Q: What does GGA-PBEsol give for SrPdF6 (R-3) (remark: without LO-TO splitting)?
A: The maximum zone-center phonon frequency (no LO-TO splitting) is 588 cm-1.